## non-crystalline InGaZnO<sub>4</sub>, O atom (bonded to 1 Ga and 2 Zn; to 1 In, 1 Ga and 2 Zn without the defect; 3.56 Å from the defect) at an O vacancy holding one H (charge -1; as H on metal; the missing O was bonded to 2 In and 1 Zn; nearest metals In at 1.8 Å, In at 1.9 Å, Zn at 2.2 Å, Ga at 2.8 Å and Ga at 3.0 Å)
r²SCAN results
remark: not checked against measurements; a learned potential made the glass; the structure isn't a minimum in HSE06; it may ionize in a larger cell; metals trap two of the electrons, and in HSE06 such forms are almost never as stable as charge +1; without the cell's charged background, about 0.2 eV higher per unit of positive charge; with the core hole its sign may differ
initial-state O 1s binding-energy shift (relative to its element's mean in the defect-free film): -0.60 eV
initial-state O 1s binding-energy shift (relative to the same atom without the defect): -0.10 eV

## amorphous In-Ga-Zn oxide (In:Ga:Zn = 3:2:1), Ga atom (bonded to 5 O; 3.75 Å from the defect) at an O vacancy holding one H (charge -1; as H on metal; the missing O was bonded to 2 In and 1 Ga; nearest metals Ga at 1.9 Å, In at 2.3 Å, In at 2.3 Å, In at 3.3 Å and In at 3.5 Å)
r²SCAN results
remark: not checked against measurements; a learned potential made the glass; it may ionize in a larger cell; metals trap two of the electrons, and in HSE06 such forms are almost never as stable as charge +1; without the cell's charged background, about 0.2 eV higher per unit of positive charge; with the core hole its sign may differ
initial-state Ga 1s binding-energy shift (relative to its element's mean in the defect-free film): -0.20 eV
initial-state Ga 1s binding-energy shift (relative to the same atom without the defect): 0.03 eV

## F diffusion along the Σ9 (114)[1-10] symmetric tilt grain boundary in bcc Mo
r²SCAN results
remark: this method missed its lab check
activation energy including any defect formation (along [1-10]): 0.80 eV
activation energy including any defect formation (along [22-1]): 2.98 eV
activation energy in the easiest direction minus the bulk's: 0.23 eV
activation energy in the easiest direction minus the bulk's, plus the segregation energy: -2.55 eV

## amorphous Al2O3 on β-Ga2O3(-201), O atom (bonded to 2 Al at 1.76 to 1.86 Å and 1 Ga at 2.12 Å; 2.5 Å from the defect's centre; 1.2 Å into the amorphous Al2O3 from the interface) at interstitial H (charge -1; 1.1 Å into the amorphous Al2O3 from the interface) in a stack
HSE06 ΔSCF results
remark: atoms' shifts narrowly missed their lab check; one small model of the interface; the glass has partly ordered; includes this model's interface dipole
core-level O 1s binding-energy shift (relative to the mean line inside the β-Ga2O3 without the defect): -0.66 eV

## Mo(CO)5 + GeH4 → MoH(GeH3)(CO)5 (gas phase, oxidative addition)
ωB97X-D3(BJ) results
remark: a species has a lower, rearranged form
Hirshfeld charge on the Mo in the product: 0.18 e

## Si(110), with one H on each top Si atom, etch step (*Si)(*SiH)2Si• + CF3I(g) → (*Si)(*SiH)2SiI + CF3(g) (the dangling bond taking I from CF3I), 1.25 nm² cell
HSE06-D3(BJ)//r2SCAN+rVV10 results
remark: its k-points omit Γ, so the gap may be too wide; the saddle may be that of another motion
theoretical gap of the thin slab with its surface states (at the transition state): 1.52 eV

## polar o-Hf<sub>0.75</sub>Zr<sub>0.25</sub>O<sub>2</sub> with 12.5% of the cations replaced by Gd and 3.12% of the O sites left vacant as compensation, σ = 0, one Hf<sub>21</sub>Zr<sub>7</sub>Gd<sub>4</sub>O<sub>62</sub> SQS supercell, coherent polarization reversal with polar/spacer layer exchange
LDA results
remark: not checked against measurements; includes an atom's hop to another site
switching barrier: 41.9 meV per formula unit
energy of the reversed state relative to the start, with the dopants left in place: 37.7 meV per formula unit
spontaneous polarization (half the charge switched along c): 43.7 μC/cm²

## C (carbon) [Fd-3m, cubic], substitutional B complexed with substitutional Si, charge 0, spin 1/2, about C3v symmetry, nucleus: C with 4 C at 1.53 to 1.55 Å, 2.31 Å from the atom with the most spin, mean of 3 alike
DD-PBE0 on HSE06 geometries results
isotropic ¹³C hyperfine coupling a: 23.3 MHz
axial ¹³C hyperfine coupling b (A∥ = a + 2b): 5.89 MHz
net spin on the atom (in its Voronoi cell): 0.043 electrons

## product complex of the gas-phase protolysis Ti(N(CH3)2)2Cl2 + HCOOH → Ti(N(CH3)2)(HCOO)Cl2 + HN(CH3)2, multiplicity = 1
ωB97X-D3(BJ) results
entropy at 298 K and 1 bar relative to the separated reactants: -194.7 J/(mol K)
total Hirshfeld charge on the first reactant's atoms: 0.08 e

## bare NiSi(010), in the setting Pnma, whose b is the shortest axis, C atom (bonded to 2 H and 2 C) of intact adsorbed CpH, coverage 0.89 per nm²
r2SCAN+rVV10 results
remark: the thin slab distorts; the surface is metastable, as it has a lower form
bond length C-H: 1.10 Å
shortest bond length C-C: 1.53 Å
longest bond length C-C: 1.55 Å
height above the adsorbate-free surface's top heavy atom: 2.3 Å

## ordered Hf<sub>0.5</sub>Zr<sub>0.5</sub>O<sub>2</sub> [Pc, monoclinic], La substitutional on Zr complexed with the H interstitial, polar orthorhombic phase, Hf and Zr in alternate (001) planes, charge -1, spin 1/2, about C1 symmetry, nucleus: Zr with 7 O at 2.08 to 2.21 Å, 3.29 Å from the atom with the most spin
PBEsol on HSE06 geometries results
remark: hardly checked against measurements for such a metal; this charge is never the stable one; the orbital term is left out, and may be large; the isotropic part lacks core polarization
axial ⁹¹Zr hyperfine coupling b (A∥ = a + 2b): -5.17 MHz

## (101) surface of α-cristobalite SiO<sub>2</sub> with 4.9 Q³ silanols per nm², reaction O-H* + Ti(C5Me5)(OMe)3 → O-Ti(C5Me5)(OMe)2* + MeOH (first ligand exchange), 1.63 nm² supercell
rev-vdW-DF2//r2SCAN+rVV10 results
remark: not checked against measurements
adsorption energy before reaction (negative if bound): -1.17 eV
reaction energy (from the separated reactants to the separated products): -0.94 eV
reaction energy (from the separated reactants to the separated products, at the best site found): -1.08 eV
reaction energy (from the separated reactants to the adsorbed products, before desorption): -1.39 eV
desorption energy of the gaseous product: 0.44 eV

## amorphous oxide with a metal composition of In:Ga:Zn = 4:2:3, Zn atom (bonded to 4 O; 3.12 Å from the defect) at interstitial H (charge +1; as a hydroxyl; nearest metals In at 2.6 Å, In at 2.7 Å, In at 2.8 Å, In at 2.9 Å and Ga at 3.1 Å)
r²SCAN results
remark: not checked against measurements; a learned potential made the glass; without the cell's charged background, about 0.2 eV higher per unit of positive charge; with the core hole its sign may differ
initial-state Zn 1s binding-energy shift (relative to its element's mean in the defect-free film): 0.31 eV
initial-state Zn 1s binding-energy shift (relative to the same atom without the defect): 0.18 eV

## RhSi (rhodium silicide) [Pnma, orthorhombic], S interstitial migration, via kick-out of Si by S, along the fastest direction [010], p(H<sub>2</sub>S) = p(H<sub>2</sub>) = 1 bar, assuming a dilute solution and no compound formation
PBEsol + harmonic transition-state theory on rescaled r2SCAN geometries and vibrations results
remark: not checked against measurements
log10 of the permeability in atoms/(m s) (100 °C): -47.5
log10 of the permeability in atoms/(m s) (400 °C): -17.5
log10 of the permeability in atoms/(m s) (800 °C): -3.5

## wurtzite zinc oxide [P6<sub>3</sub>mc, hexagonal], Ag substitutional on Zn complexed with a Si substitutional on Zn, ground-state configuration in each charge state
HSE results
remark: not checked against measurements
relaxation volume (charge +2, Fermi level at the valence band top): 7.0 Å³
relaxation volume (charge +2, Fermi level at the conduction band bottom): 12.2 Å³
slope of the formation energy with tensile biaxial strain in the (001) plane (charge +2, Fermi level at the valence band top): -164 meV/%
slope of the formation energy with tensile strain under uniaxial stress along [100] (charge +2, Fermi level at the valence band top, minimum over orientations): -66 meV/%
slope of the formation energy with tensile strain under uniaxial stress along [100] (charge +2, Fermi level at the valence band top, maximum over orientations): -24 meV/%

## a-HfO<sub>2</sub>/a-SiO<sub>2</sub> stack, Hf atom (bonded to 5 O at 1.95 to 2.42 Å and 1 F at 2.17 Å; bonded to the added F; 0.7 Å into the amorphous HfO2 from the interface) at an O vacancy with added F (charge +1; 1.2 Å into the amorphous HfO2 from the interface) in a stack
HSE06 ΔSCF results
remark: atoms' shifts narrowly missed their lab check; one small model of the interface; includes a wider rearrangement of the stack; the frozen core made Hf's shifts 21% too large in test molecules
core-level Hf 4f binding-energy shift (relative to the same atom without the defect): 0.56 eV

## 4H-SiC(000-1) with one H on each top C atom, after adsorbing 1.0 HCl per nm², reaction HCl(g) → HCl(surface, split or whole), 0.98 nm² surface cell
rev-vdW-DF2//r2SCAN+rVV10 results
remark: r2SCAN+rVV10 missed its lab check on metals; a rebuilt layer, which a real surface needn't reach; on the hexagonally stacked one of this polytype's two terraces
mean reaction energy (from zero up to this coverage): -0.46 eV

## CoAl(110)/w-Ga<sub>0.67</sub>Sc<sub>0.33</sub>N(0001)/CoAl(110) heterostructure under short-circuit boundary conditions, 8 cation monolayers, alloy ordered with zigzag chains of the minor cation, misfit taken up by straining the CsCl-type CoAl, atomically abrupt interfaces, no domain walls
LDA on r2SCAN+rVV10 geometries results
remark: not checked against measurements; the electrode is strained by up to 6.6%
out-of-plane electric field in the film (negative if it opposes the polarization): 3.7 MV/cm

## gas-phase protolysis Ti(N(CH3)2)3Cp + CH3OH → Ti(N(CH3)2)2(CH3O)Cp + HN(CH3)2
PBE0-D3(BJ)//ωB97X-D3(BJ) results
remark: the same calculation in ωB97M-V missed its lab check on activation energies
activation enthalpy at 298 K (from separated reactants, singlet path): 14.9 kJ/mol

## wurtzite aluminum nitride [P6<sub>3</sub>mc, hexagonal], Mg substitutional on Al complexed with a missing Al atom, N↑ − N↓ equivalent to 1 μB at q = +1 and 2 μB at q = 0, higher-lying local minimum at q = 0
HSE results
remark: one charge is never the lowest (negative U); the same atoms are lower as another defect; the spin is unsure; may be a broken-symmetry spin state
mass-weighted displacement ΔQ between the charge states (+1/0): 1.25 amu^½ Å
largest displacement of an atom between the charge states (+1/0): 0.15 Å

## the gas-phase abstraction Mo((CH3)3CN)2Cl2 + SiCl3 → Mo((CH3)3CN)2Cl + SiCl4
PBE0-D3(BJ)//ωB97X-D3(BJ) results
remark: the same calculation in ωB97M-V missed its lab check on activation energies
activation enthalpy at 298 K (from separated reactants, doublet path): -7.1 kJ/mol

## an extra Ag atom in hydrogenated amorphous silicon carbonitride (SiCN:H) with 21% H, charge +1, mean over cells
RPA on r2SCAN's orbitals results
remark: not checked against measurements; the glass is a bond-switching model; the guest binds to a flaw of the glass in some cells; from 1 of 2 cells
change from r2SCAN in the barrier to migrate 10 Å from its lowest site: 0.13 eV

## second TS in the cleavage of the Ti-N linkage of the Ti(OH)<sub>3</sub>-NH<sub>2</sub> cluster by HCl in water, modelling the surface oxide on an Ti nitride, 3 further explicit waters, etchant at 1 mol/L, its parts already together, a path on which the metal first binds the new group; at this point: Ti-N breaks
ωB97M-V/SMD//B3LYP-D4 results
Ti-N Wiberg bond order (bond to the leaving group): 0.06
intrinsic atomic orbital charge on the central Ti: 1.31 e
intrinsic atomic orbital charge on the leaving N: -0.85 e

## an extra Mn atom in amorphous HfO2, mean over cells' lowest sites
DD-PBE0 on r2SCAN geometries results
remark: not checked against measurements; a learned potential made the glass
transition level above valence band (+4/+3): 1.16 eV
transition level above valence band (+3/+2): 2.27 eV